The reaction In* + ZrCl4(g) → [1 Zr in In's place, with 1 Cl adsorbed]* + InCl3(g) at a top In atom (originally bonded to 5 O) on clean In$_2$O$_3$(111) slab with the bixbyite structure (in-plane supercell area: 1.78 nm2) was studied in r²SCAN+rVV10 (remark: not checked against measurements), where its reaction energy of the conversion equals -2.03 eV.
Within r²SCAN+rVV10, the reaction Hf* + 2 BBr3(g) → [2 B in Hf's place, with 2 Br adsorbed]* + HfBr4(g) at a top Hf atom (originally bonded to 6 O) on clean m-HfO$_2$($\bar{1}$11) (in-plane supercell area: 1.31 nm2) (remark: not checked against measurements) is found to have a reaction energy of the conversion of -5.48 eV.